DFT results

Mg2ScSbO6 in No. 146, neutral antimony vacancy, calculated in a cell of 40 atoms / DD-r²SCANH / calculated HOMO-LUMO gap 2.170 eV / total spin moment per cell 5 μB / largest local magnetic moment (spin contribution) 0.725 μB